Calculated properties

| Crystal | Symmetry | System | Functional | Calculated band gap [eV] |
|---|---|---|---|---|
| cesium cadmium hydride (Cs2CdH4) | I4/mmm | - | HSE06 | 2.66 |
| YSH | P63/mmc | on the lattice of YSeH | HSE06 | 3.11 |